Calculated properties

MgGdBO4 (space group Pnma) by DFT-r2SCAN → density ρ 6.07 g cm⁻³, energy relative to the most stable decomposition products 75 meV/atom, E_coh 6.47 eV per atom
GaLaSb2 (space group Cmcm) by r²SCAN+rVV10 → formation enthalpy -0.85 eV per atom
Zr2TeI2 (space group R3m) by rev-vdW-DF2 → formation enthalpy -0.92 eV per atom
TaCs3O4 (space group Pmmn) by r²SCAN+rVV10 → V/N 24.4 Å³/atom
(010)-oriented Al2RhLi surface (space group Cmcm) by DFT-r2SCAN → WF 3.62 eV
HfO2 (space group Pbcn) by DFT-r2SCAN → theoretical bandgap 5.29 eV; vs observed: HfO2 (phase not stated): band gap 6.0 eV (gate dielectric)
HgNaKTe (space group F-43m) by r²SCAN+rVV10 → V/N 30.7 Å³/atom
SnCo4S8 (space group F-43m), In substituting for Sn by r²SCAN, against HSE06's band edges → donor level below the CBM 1.01 eV
InCaTe2 (space group P4/mmm) by r²SCAN+rVV10 → magnetic moment per atom 0.00 μB/atom
(010)-oriented TiCrNaO4 surface (space group Pmmn) by DFT-r2SCAN → surface energy 0.61 J/m2
(11-20)-oriented AlCu3LiSbO6 surface (space group P6_322) by DFT-r2SCAN → surface energy 1.08 J/m2
Pb3SnO5 (space group Pmc21) by DFT-r2SCAN (remark: without LO-TO splitting) → highest-frequency Γ mode without LO–TO splitting 658 cm⁻¹
SeS (space group R-3) by DFT-r2SCAN → rigidity modulus 5 GPa, elastic modulus 12 GPa
(10-14)-oriented BiScB2O6 surface (space group R-3) by DFT-r2SCAN → valence band maximum below the vacuum level 6.49 eV
Pd3Fe2 (space group R-3m) by DFT-r2SCAN → bulk modulus B_0 177 GPa
Ti2Rb2O5 (space group Cmce) by DD-r²SCANH with spin-orbit coupling → bandgap difference (lowest direct − fundamental, DD-r2SCANH) 0.06 eV
AuKF6 (space group R-3) by DFT-HSE06 → theoretical smallest valence-to-conduction band separation at the same k-point 4.44 eV, theoretical band gap including spin-orbit coupling 4.41 eV
ZnKHTe (space group P6_3mc) by r²SCAN+rVV10 → rigidity modulus 18 GPa, elastic modulus 45 GPa
BaGe4O9 (space group P321) by DFT-HSE06 → theoretical bandgap 5.20 eV
HfLuN2 (space group I4_1/amd) by DFT-r2SCAN → density ρ 12.92 g cm⁻³, energy relative to the most stable decomposition products 25 meV/atom, E_coh 7.07 eV per atom, electronic DOS g(E_F) 0.22 per eV per atom
Hg2Be8Po7Te3 (space group P1) by DFT-r2SCAN → theoretical bandgap 1.67 eV
TiAlAcSrO6 (space group R3m) by DFT-HSE06 → theoretical smallest valence-to-conduction band separation at the same k-point 4.18 eV, theoretical band gap including spin-orbit coupling 4.08 eV, density ρ 6.94 g cm⁻³, energy relative to the most stable decomposition products 7 meV/atom
ZnHf (space group Pm-3m) by derived from r²SCAN, and from the RPA on the lowest face (on RPBE's orbitals, with r²SCAN's relaxation) → Rice–Thomson ratio μb/γ (b = atomic spacing, γ = RPA surface energy) 6.9
(11-20)-oriented BaCO3 surface (space group R3m) by r²SCAN+rVV10 → surface energy 0.64 J/m2